amorphous InGaZnO4 of low density (5.24 g/cm³), O atom (bonded to 1 In and 2 Ga; 2.52 Å from the defect) at an O vacancy holding one H (charge -1; as H on metal; the missing O was bonded to 2 Ga and 1 Zn; nearest metals Ga at 1.4 Å, Ga at 1.4 Å, Zn at 1.9 Å, Ga at 3.8 Å and In at 3.8 Å); DFT-r2SCAN (remark: such values missed their lab check; a learned potential made the glass; metals trap two of the electrons, and in HSE06 such forms are almost never as stable as charge +1); quadrupole coupling C_Q of ¹⁷O: 4.93 MHz; field-gradient asymmetry η: 0.38
a-InGaZnO (In:Ga:Zn = 1:1:2), O atom (bonded to 3 In and 1 Zn; 3.98 Å from the defect) at interstitial H (charge +1; as a hydroxyl; nearest metals Zn at 2.5 Å, Zn at 2.6 Å, In at 2.8 Å, Zn at 2.8 Å and Zn at 2.9 Å); LAK on r2SCAN geometries (remark: such values missed their lab check; a learned potential made the glass); quadrupole coupling C_Q of ¹⁷O: -2.40 MHz
amorphous-phase Ga$_2$O$_3$, O atom (bonded to 3 Ga; to 4 Ga without the defect; 3.44 Å from the defect) at an O vacancy (charge 0; the missing O was bonded to 3 Ga; nearest metals Ga at 1.5 Å, Ga at 1.6 Å, Ga at 2.2 Å, Ga at 3.4 Å and Ga at 3.5 Å); DFT-r2SCAN (remark: such values missed their lab check; a learned potential made the glass; the sign means little, as η is near 1); quadrupole coupling C_Q of ¹⁷O: 4.11 MHz; field-gradient asymmetry η: 0.91
amorphous In-Ga-Zn oxide (In:Ga:Zn = 1:4:1), O atom (bonded to 2 In and 1 Zn; to 2 In and 1 Ga without the defect; 1.68 Å from the defect) at interstitial H (charge -1; as a hydroxyl; nearest metals Ga at 2.6 Å, In at 2.7 Å, In at 2.8 Å, In at 2.9 Å and Zn at 2.9 Å); HSE06 on r2SCAN geometries (remark: such values missed their lab check; a learned potential made the glass; metals trap two of the electrons, and in HSE06 such forms are almost never as stable as charge +1; includes a lasting rearrangement of the glass); quadrupole coupling C_Q of ¹⁷O: 3.27 MHz
amorphous In-Ga-Zn oxide (In:Ga:Zn = 2:2:1), O atom (bonded to 2 In and 1 Ga; 3.95 Å from the defect) at interstitial H (charge +1; as a hydroxyl; nearest metals In at 2.4 Å, In at 2.6 Å, Ga at 2.7 Å, In at 3.1 Å and In at 3.3 Å); HSE06 on r2SCAN geometries (remark: such values missed their lab check; a learned potential made the glass; includes a lasting rearrangement of the glass); quadrupole coupling C_Q of ¹⁷O: 5.50 MHz
amorphous In-Ga-Zn oxide (In:Ga:Zn = 4:2:3), O atom (bonded to 3 In and 1 Ga; 2.64 Å from the defect) at an O vacancy (charge 0; the missing O was bonded to 3 In and 1 Zn; nearest metals Zn at 1.8 Å, In at 2.1 Å, In at 2.6 Å, In at 2.7 Å and Ga at 3.1 Å); HSE06 on r2SCAN geometries (remark: such values missed their lab check; a learned potential made the glass); quadrupole coupling C_Q of ¹⁷O: 1.72 MHz
a-InGaZnO (In:Ga:Zn = 1:3:6), O atom (bonded to 1 In, 1 Ga and 1 Zn; 3.36 Å from the defect) at an O vacancy (charge +2; the missing O was bonded to 2 In, 1 Ga and 1 Zn; nearest metals In at 2.0 Å, Zn at 2.2 Å, Ga at 2.3 Å, In at 2.7 Å and Zn at 3.3 Å); DFT-r2SCAN (remark: such values missed their lab check; a learned potential made the glass; includes a lasting rearrangement of the glass); quadrupole coupling C_Q of ¹⁷O: 4.32 MHz; field-gradient asymmetry η: 0.78
a-InGaZnO (In:Ga:Zn = 4:1:1), O atom (bonded to 2 In and 1 Ga; 3.43 Å from the defect) at an O vacancy (charge +2; the missing O was bonded to 2 In and 1 Ga; nearest metals In at 2.1 Å, In at 2.2 Å, Ga at 2.2 Å, In at 3.2 Å and In at 3.9 Å); HSE06 on r2SCAN geometries (remark: such values missed their lab check; a learned potential made the glass); quadrupole coupling C_Q of ¹⁷O: 4.72 MHz
a-InGaZnO (In:Ga:Zn = 1:1:4), O atom (bonded to 4 Zn; 3.13 Å from the defect) at an O vacancy (charge +2; the missing O was bonded to 1 In, 1 Ga and 2 Zn; nearest metals Ga at 2.0 Å, Zn at 2.1 Å, Zn at 2.6 Å, In at 2.7 Å and Zn at 3.2 Å); LAK on r2SCAN geometries (remark: such values missed their lab check; a learned potential made the glass; includes a lasting rearrangement of the glass); quadrupole coupling C_Q of ¹⁷O: -2.37 MHz
amorphous In-Zn oxide (In:Zn = 1:1), O atom (bonded to 2 In and 2 Zn; 3.30 Å from the defect) at an O vacancy holding two H (charge +2; as one H on metal and a hydroxyl; the missing O was bonded to 3 In and 1 Zn; nearest metals Zn at 1.9 Å, In at 2.2 Å, In at 2.2 Å, In at 2.7 Å and Zn at 3.3 Å); LAK on r2SCAN geometries (remark: such values missed their lab check; a learned potential made the glass; the structure isn't a minimum in HSE06); quadrupole coupling C_Q of ¹⁷O: -1.62 MHz
a-InGaZnO (In:Ga:Zn = 3:1:1), O atom (bonded to 3 In; 3.30 Å from the defect) at interstitial H (charge -1; as a hydroxyl; nearest metals In at 2.7 Å, In at 2.8 Å, In at 2.9 Å, Ga at 2.9 Å and Zn at 3.1 Å); LAK on r2SCAN geometries (remark: such values missed their lab check; a learned potential made the glass; it may ionize in a larger cell; metals trap two of the electrons, and in HSE06 such forms are almost never as stable as charge +1; includes a lasting rearrangement of the glass); quadrupole coupling C_Q of ¹⁷O: 1.82 MHz
a-InGaZnO (In:Ga:Zn = 2:1:1), O atom (bonded to 1 In and 2 Ga; 3.66 Å from the defect) at an O vacancy holding one H (charge -1; as H on metal; the missing O was bonded to 1 In, 1 Ga and 1 Zn; nearest metals In at 2.2 Å, In at 2.6 Å, Ga at 3.3 Å, Zn at 3.6 Å and Ga at 3.8 Å); DFT-r2SCAN (remark: such values missed their lab check; a learned potential made the glass; it may ionize in a larger cell; metals trap two of the electrons, and in HSE06 such forms are almost never as stable as charge +1; includes a lasting rearrangement of the glass); quadrupole coupling C_Q of ¹⁷O: 5.46 MHz; field-gradient asymmetry η: 0.82
a-InGaZnO (In:Ga:Zn = 5:1:6), O atom (bonded to 1 In, 1 Ga and 2 Zn; 3.28 Å from the defect) at an O vacancy (charge 0; the missing O was bonded to 1 In and 3 Zn; nearest metals In at 1.5 Å, Zn at 1.5 Å, Zn at 2.4 Å, Zn at 2.9 Å and In at 3.5 Å); DFT-r2SCAN (remark: such values missed their lab check; a learned potential made the glass; it may ionize in a larger cell); quadrupole coupling C_Q of ¹⁷O: -3.15 MHz; field-gradient asymmetry η: 0.46
a-InGaZnO (In:Ga:Zn = 10:1:1), O atom (bonded to 4 In; to 3 In without the defect; 3.73 Å from the defect) at an O vacancy holding one H (charge +1; as H on metal; the missing O was bonded to 3 In; nearest metals In at 1.9 Å, In at 2.2 Å, In at 2.8 Å, In at 3.3 Å and In at 3.6 Å); HSE06 on r2SCAN geometries (remark: such values missed their lab check; a learned potential made the glass); quadrupole coupling C_Q of ¹⁷O: -2.77 MHz
indium zinc oxide (amorphous, 1 In per 3 Zn), O atom (bonded to 1 In and 3 Zn; to 1 In and 4 Zn without the defect; 3.22 Å from the defect) at an O vacancy (charge 0; the missing O was bonded to 2 In and 2 Zn; nearest metals In at 1.4 Å, Zn at 2.1 Å, In at 2.7 Å, Zn at 3.2 Å and Zn at 3.3 Å); HSE06 on r2SCAN geometries (remark: such values missed their lab check; a learned potential made the glass; includes a lasting rearrangement of the glass); quadrupole coupling C_Q of ¹⁷O: -1.42 MHz
gallium zinc oxide (amorphous, 2 Ga per 1 Zn), O atom (bonded to 3 Ga and 1 Zn; to 2 Ga and 1 Zn without the defect; 3.29 Å from the defect) at interstitial H (charge -1; as a hydroxyl; nearest metals Ga at 2.4 Å, Zn at 2.4 Å, Ga at 2.7 Å, Ga at 2.9 Å and Ga at 2.9 Å); HSE06 on r2SCAN geometries (remark: such values missed their lab check; a learned potential made the glass; metals trap two of the electrons, and in HSE06 such forms are almost never as stable as charge +1; includes a lasting rearrangement of the glass); quadrupole coupling C_Q of ¹⁷O: 2.38 MHz
a-InGaZnO (In:Ga:Zn = 2:1:2), O atom (bonded to 2 In and 1 Ga; 2.70 Å from the defect) at interstitial H (charge -1; as H on metal; nearest metals In at 1.8 Å, In at 2.0 Å, In at 3.0 Å, Ga at 3.0 Å and Zn at 3.2 Å); HSE06 on r2SCAN geometries (remark: such values missed their lab check; a learned potential made the glass; usually not the lowest form at this charge); quadrupole coupling C_Q of ¹⁷O: 5.36 MHz